Simulation summary

We ran DFT-LDA on the point defect Cl_Ge (site 2 of 2) in 4H-germanium (1-in-72 replacement) (remark: doubtful: it includes the strain energy of another functional's geometry) and found that its substitution energy is 1.22 eV.

When In₄NP₂As (space group P1, No. 1) is calculated with HSE, the calculated gap between filled and empty levels is 0.040 eV.

When TaNb4VC3 (space group P3m1) is calculated with AM05, the density of states within about 0.4 eV of the Fermi level is 0.522 states/eV per atom.

When the point defect Se_Ag× in SrAgCrSe₃ (space group P2₁/m, No. 11) (periodic cell with 24 atoms) is calculated with MVS (remark: doubtful: the moment doesn't fit the electron count, so bands are partly filled on this k-mesh), the calculated gap between filled and empty levels is 0.000 eV.

When Zn substituting for Al (next to 3 Al, 8 Ru and 3 Ti) in Ti2Ru4PtAl3 (space group Cm) (1 in 9) is calculated with SevenNet-l3i5 (machine-learned potential), the substitution energy is 1.38 eV.

When Ni substituting for Pd in PdAuAgIn (space group I-4m2) (1 in 8) is calculated with GGA-PBEsol, the substitution energy is 0.94 eV.

We ran r²SCAN on Y₃Sc₃AsS₅ (space group Cm, No. 8) and found that its transverse speed of sound in a polycrystal is 3.505 km/s and its elastic Debye temperature is 427.5 K.

We ran optB88-vdW on the point defect Sc_Pd in pyrite-type palladium dinitride (1-in-8 replacement) (remark: doubtful: it includes the strain energy of another functional's geometry) and found that its substitution energy is -3.88 eV.